First-principles data

| crystal | system | theory | remark | result |
|---|---|---|---|---|
| interstitial fluorine at an asymmetric 70° grain boundary in hexagonal close-packed ruthenium, boundary planes (10 6̄ 4̄ 1)/(8 6̄ 2̄ 9̄) | site ranked 72 of 79 from the most stable by a learned potential, 0.99 solute atoms per nm² | LAK + Landauer transport | the same calculation in r2SCAN missed its lab check on pure metals' clean boundaries; it moved off that site as it relaxed | specific resistance added to the clean boundary's 0.132 fΩ m²; specific resistance 0.897 fΩ m²; mean electron reflection probability (incident from the (10 -6 -4 1) grain) 56.0 %; mean electron reflection probability (incident from the (8 -6 -2 -9) grain) 61.3 %; Landauer conductance per area 0.6536 ×10¹⁵ S/m² |
| Mg at the Σ3 (111)[1-10] symmetric tilt grain boundary in bcc Mo | substituting for Mo, 2.91 solute atoms per nm² | r²SCAN + Landauer transport | this method missed its lab check on pure metals' clean boundaries; the functionals differ widely on the added resistance; may not be converged | specific resistance added to the clean boundary's 0.135 fΩ m²; specific resistance 0.921 fΩ m²; mean electron reflection probability 52.7 %; Landauer conductance per area 0.5721 ×10¹⁵ S/m² |
| Si at the Σ11 (113)[1-10] symmetric tilt grain boundary in fcc Cu | substituting for Cu, 1.18 solute atoms per nm² | r²SCAN + Landauer transport | this method missed its lab check on pure metals' clean boundaries; may not be converged | specific resistance added to the clean boundary's 0.0571 fΩ m²; specific resistance 0.122 fΩ m²; mean electron reflection probability 12.2 %; Landauer conductance per area 0.9961 ×10¹⁵ S/m² |